crystal, symmetry, case, theory, remark, result
Na2CdSnSe4, I-4, using the Na2CdSnS4 cell parameters, PBEsol, without LO-TO splitting, highest phonon wavenumber at q = 0 (without LO–TO splitting) 268 cm-1
Cd3HgTe4, R3m, at a pressure of 2 GPa, PBEsol, -, frequency of the lowest Γ-point optical mode (negative values denote imaginary frequencies) 17.59 cm-1
Mn5As, Cmmm, using the Co5As cell parameters, r²SCAN, doubtful, density of electronic states g(E) within roughly 0.2 eV on either side of the Fermi level 0.571 states/eV per atom; spin polarization near the Fermi level -7.90 %; largest local magnetic moment (spin contribution) 2.656 μB
α-Ti, P63/mmc, -, r²SCAN, -, ρλ figure of merit for c-axis transport 10.44 10⁻¹⁶ Ω m²
SrAgAsO4, Cmcm, -, r²SCAN+D3(BJ), -, atomic volume 15.0 Å³/atom
Fe7Ga, I4/mmm, biaxially strained by +1.5% in the (110) plane, MACE-MPA-0 (machine-learned potential), -, atomic volume 12.2 Å³/atom
Nb2PtS4Se2, P3m1, -, r²SCAN+rVV10, -, formation energy per atom -0.93 eV/atom
GaPbO3, P-31m, -, PBEsol, -, formation energy per atom -1.31 eV/atom
Mo4SnPN2, P-6m2, on the lattice of Ti4SnPN2, r²SCAN, -, average nearest-neighbor distance 2.243 Å; ⟨d⟩ from the Mo site to its 3 NNs 2.115 Å
Ti4InSnC2, P-6m2, -, PBEsol, -, elastic tensor component C33 271.0 GPa; elastic tensor component C44 100.7 GPa; Voigt-Reuss-Hill Poisson ratio ν_VRH 0.207; longitudinal acoustic velocity (polycrystalline average) 6.664 km s⁻¹; polycrystalline shear wave velocity 4.052 km s⁻¹; elastic Debye temperature θD 545.2 K
VGa2F4, I4/mmm, -, MACE-MPA-0 (machine-learned potential), -, atomic volume 17.9 Å³/atom
BaCu2S2, I41/amd, biaxially strained by -2% in the (001) plane, r²SCAN, -, "frequency of the lowest Γ-point optical mode (negative values denote imaginary frequencies) 27.82 cm-1; ε∞ (isotropic average) 5.498; n_avg (long-wavelength limit, mean over directions) 2.345"
MgPtTe, F-43m, -, LDA, -, formation energy per atom -0.68 eV/atom
Ga2Al3P2Sb3, R3m, -, PBEsol, -, directional harmonic mean hole mass ⟨1/mh*⟩⁻¹ 0.152 m_0; Hill-averaged shear modulus GH 35.29 GPa; Hill Young's modulus EH 89.21 GPa; elastic tensor component C11 116.0 GPa; elastic tensor component C12 38.63 GPa
Zr4CN3, R-3m, +4.5% shear strain between [0001] and [1-100], SCAN+rVV10, -, density of electronic states g(E) within roughly 0.2 eV on either side of the Fermi level 0.287 states/eV per atom
Sr2PdAgP2, P-6m2, -, PBEsol, -, K0 73 GPa